Simulation summary

When ScYN2 [Pmmm] is calculated with r2SCANh, the theoretical bandgap is 1.01 eV. We ran HSE06 on Ga3Al2N3P2 [R3m] and found that its E_f is -0.49 eV per atom.